We ran r2SCAN on Nb2V3Si (space group P63/mmc) and found that its shear modulus is 78 GPa and its Young's modulus is 207 GPa. We ran HSE06 with spin-orbit coupling on In3AlGeSiAs4 (space group Pmn2_1, no. 31) and found that its conduction-band density of states mass md* on the n-type side is 0.22 m₀ and its calculated excess of the smallest direct bandgap over the fundamental bandgap is 0.00 eV. When α-PbO2-type SnO2 (temperature: 300) is calculated with Boltzmann equation in r2SCAN, the r2SCAN BTE lattice thermal conductivity at 300 K, averaged over x, y and z is 27.99 W/(m·K), the smallest principal value of the lattice thermal conductivity tensor at 300 K calculated with the r²SCAN functional is 25.1 W/(m·K), the κph anisotropy ratio (max/min, 300 K, r2SCAN-BTE) is 1.24, the r2SCAN Boltzmann-equation mean phonon linewidth relative to frequency at 300 K is 0.70 % and the off-diagonal share of the lattice thermal conductivity at 300 K from r2SCAN Boltzmann transport is 0.95 %. In the lab, SnO2 (P42/mnm) shows a thermal conductivity of 0.295 W/(cm K) (ceramic, 338.2 K, 98 wt% SnO2, bulk density 6.5 g/cm3). When Hf2ZnGe2As2 (space group P-4m2, no. 115) is calculated with r2SCAN, the shear modulus is 71 GPa and the Young's modulus is 174 GPa. When MgGeAs2 (space group I-42d) (wavelength: 670, thickness: 2500, diameter: 30, bias: 5, gap: HSE06, bands: semilocal) is calculated with a photodiode's simulation (drift-diffusion, with HSE06's gap and AMSET on r2SCAN's bands), the bandwidth (BW) as a photodiode is 26.53 GHz, the QE at 670 nm is 100 %, the product of 3 dB bandwidth and QE is 26.42 GHz and the saturation current density J_sat is 3248.9 A/cm². When the (111) surface of DyPaNi2B8 (space group I4/mmm) (no spin) is calculated with r2SCAN, the surface energy per unit area is 2.0 J/m^2. We ran r2SCAN on Cs2AgAl3Te6 (cesium silver aluminum telluride) (space group C2/c, no. 15) and found that its bulk modulus is 23 GPa. We ran r2SCAN on Zr2TiO3 (zirconium titanium oxide) (space group P-62m, no. 189) and found that its bulk modulus is 220 GPa. When Ba9Pb16Zr8O25Se2S14 (space group I4/mmm, no. 139) (gap: HSE06, wavelength: 365, period: 100, width: 30, height: 150) is calculated with Meep, on r2SCAN with the gap of HSE06, the 365 nm extinction ratio as a wire-grid polarizer is 43.2 dB and the transmittance of the wire-grid polariser at a wavelength of 365 nm is 61 %. When AlCrP2O2N4 (space group P-1, no. 2) is calculated with r2SCAN, the volume per atom is 9 Å^3/atom. When CsAgTe (cesium silver telluride) (space group P6_3/mmc, no. 194) is calculated with an optimally tuned hybrid (PBE-based, with a spin-orbit correction), the calculated lowest direct band gap minus fundamental band gap from the optimally tuned hybrid is 0.00 eV. When Lu2O3 (space group Pbcn) is calculated with G0W0@r2SCAN, before the exciton, the calculated G0W0 band gap without excitonic effects is 6.33 eV. When Rb2K3TlCd2Ga2Se8 (space group P2_1, no. 4) is calculated with r2SCAN, the volume per atom is 31 Å^3/atom. We ran r2SCAN on the (110) surface of La3Ga3Al2O12 (space group Ia-3d) (remark: may be polar) and found that its surface energy per unit area is 1.6 J/m^2. We ran r2SCANh, of the electrons alone, at long wavelengths on ScNb3O6 (scandium niobium oxide) (space group P-62m, no. 189) and found that its n_max − n_min is 1.163 and its RI is 2.971. When SrTi3O7 (strontium titanium oxide) (space group P2_1/m, no. 11) is calculated with HSE06, the net magnetization is 0.0 μ_B/atom. We ran HSE06 on B6TeO12 (space group R-3, no. 148) and found that its calculated energy band gap is 5.5 eV. When Sm2MnN2 (samarium manganese nitride) (space group I4/mmm, no. 139) is calculated with r2SCAN, the ΔHf is -1.4 eV per atom. When Li2PbSiTe4(101) (space group I-42m, no. 121) is calculated with r2SCAN+rVV10, the surface energy per unit area is 0.4 J/m^2. We ran r2SCAN on SrIr2O6 (strontium iridium oxide) (space group P-31m, no. 162) (remark: the magnetic order is undecided) and found that its largest site-resolved magnetic moment is 0.72 μ_B and its magnetization is 0.00 T. We ran Meep, on r2SCAN on TiAl3B8 (space group P6/mmm) and found that its contrast of the reticle's dense line/space pattern is 98.2 % and its best focus (BF) difference between two pitches on the photomask is 6.5 nm. We ran optB88-vdW on KBaBi intermetallic (space group Pnma, no. 62) and found that its volumetric mass density is 5.06 g/cc and its decomposition energy (negative if stable) is 42 meV per atom. We ran r2SCAN+U on Na2SrCoO4 (space group I-42m) and found that its calculated lowest direct bandgap is 1.77 eV. When ScSiSe3 (space group P-31m, no. 162) is calculated with TASK, the calculated difference between the minimum direct gap and the fundamental gap with the TASK functional is 0.00 eV.